Computed values

## Zn4SeS3Cl4 (P1)
PBEsol results
static permittivity: 7.4